Computed values

r2SCAN + T-matrix and Boltzmann transport gives a Mg dopant on a Hf site (Mg_Hf) in monoclinic hafnium dioxide (charge state -2, free-carrier scattering neglected, defect concentration 1 × 10²⁰ cm⁻³, directionally averaged) (remark: this method missed its lab check on dopants that give free carriers; the defect's scattering is probably a little low; the host's anharmonic force constants fit less well than usual) a lattice thermal conductivity at room temperature with a boundary scattering length of 20 nm of 4.75 W/m-K, a lattice thermal conductivity at room temperature with a boundary scattering length of 100 nm of 7.09 W/m-K and a lattice thermal conductivity at room temperature with a boundary scattering length of 1000 nm of 9.71 W/m-K.

PBEsol (partly with r2SCAN force constants) + T-matrix and Boltzmann transport predicts that a B dopant on a C site (B_C) in 4H-carborundum (4H structure, k site of the C sublattice, defect charge -1, 1e20 defects per cm³, phonon-carrier scattering excluded, isotropic average) (remark: the same calculation in r2SCAN missed its lab check on dopants that give free carriers; the change in the bonds probably reaches beyond the atoms calculated) has a lattice thermal conductivity κL at room temperature in the mass-only approximation for defect scattering of 425 W/m-K.